DFT results

Calculations on a sheet of Fe4Se3S with PET-OMat-S (machine-learned potential) (remark: doubtful: the cell and its end members may not have kept one structure) yield an energy of mixing from FeS and FeSe as such sheets of -2.145 meV/atom.
Calculations on a sheet of Fe2SeS with DFT-PBEsol (remark: doubtful: the cell and its end members may not have kept one structure) yield an energy of mixing from FeS and FeSe as such sheets of -4.712 meV/atom.
Calculations on a two-dimensional (2D) nanosheet of ordered FeSe0.25S0.75 with DFT-PBE (remark: doubtful: it includes the strain energy of another functional's geometry) yield an energy of mixing from FeS and FeSe as such sheets of -4.103 meV/atom.